DFT results

According to r²SCAN with semicore states, a Zn atom (bonded to 4 O at 1.91 to 2.02 Å) in amorphous Ga-Zn-O with Ga:Zn = 1:5 (pristine structure from quench run 6) (remark: such values missed their lab check; a learned potential made the glass) has a ⁶⁷Zn C_Q of -12.9 MHz.

According to r2SCAN, a Zn atom (bonded to 4 O; to 3 O without the defect; 3.12 Å from the defect) at an O vacancy (charge +2; the missing O was bonded to 1 In and 2 Zn; nearest metals In at 2.1 Å, Zn at 2.3 Å, Zn at 2.4 Å, Zn at 3.1 Å and Zn at 3.1 Å) in amorphous In-Zn oxide (In:Zn = 1:5) (remark: such values missed their lab check; a learned potential made the glass) has a ⁶⁷Zn C_Q of 37.6 MHz and an electric field gradient asymmetry parameter of 0.24.